{"formula": "volume diffusion of Sb in fcc Cu", "xc": "GGA-PBEsol", "remark": "the same calculation in r2SCAN missed its lab check", "migration barrier of the pair of substitutional Sb and a vacancy on Cu sites [eV]": 0.89}